Computed values

* wurtzite AlN with Lu on 25% of the cation sites, stress-free, one quasi-random Al36Lu12N48 cell: HSE06 (remark: the same calculation in r2SCAN+rVV10 missed its lab check) electromechanical coupling coefficient k_t² 13.4 %
* wurtzite AlN alloyed with Li and Ti at 8.33% and 16.7% of the cation sites, respectively, cell and ions relaxed to zero stress, single Al$_{36}$Ti$_8$Li$_4$N$_{48}$ SQS cell: r2SCAN (remark: the same calculation in r2SCAN+rVV10 missed its lab check) electromechanical coupling coefficient k_t² 11.7 %